DFT results

otherwise Cl-covered Si(001)-2×1, reaction Br* + H* → HBr(g) (recombinative desorption) at the two atoms of one dimer (Ge-Br and Ge-H), 2.36 nm² cell by HSE06-D3(BJ)//r2SCAN+rVV10 with a ωB97M-V cluster correction (remark: r2SCAN+rVV10 missed its lab check on barriers) => activation energy Ea 1.86 eV, reverse activation energy relative to the adsorbed products 0.23 eV, overall Ea (max. rise from any state to a later state, incl. desorption) 2.34 eV
β-Si3N4(0001) surface without terminating groups, etch step CF3I(g) → CF2 (on 1 N) + F (on 1 Si) + I (on 1 Si) (CF3I breaking its C-I bond), in-plane cell area of 1.50 nm² by rev-vdW-DF2//r2SCAN+rVV10 (remark: not checked against measurements; the surface is metastable, as it has a lower form) => reaction barrier measured from the adsorbed initial state 1.40 eV, saddle-point energy relative to the separated-reactant asymptote 0.21 eV, back-reaction barrier 4.94 eV
α-cristobalite SiO2(101) with 4.9 single silanols per nm², reaction O-H* + HfCp(NMe2)3 → O-Hf(NMe2)3* + CpH (first ligand exchange), 1.63 nm² cell by RPBE//r2SCAN+rVV10 (remark: r2SCAN+rVV10 missed its lab check on barriers; a higher saddle may lie on the way) => activation energy with respect to the adsorbed reactant 1.16 eV, ΔETS with reactants at infinite separation as reference 1.55 eV
H-covered Si(111), reaction GeH2(g) + H* → GeH3* (insertion in a surface bond) at a surface Si atom, 1.15 nm² cell by HSE06-D3(BJ)//r2SCAN+rVV10 (remark: not checked against measurements; a lower path may exist) => ΔE‡ relative to the adsorbed reactants 0.13 eV, saddle-point energy relative to the reactant asymptote -0.84 eV, energy barrier in the reverse direction 1.53 eV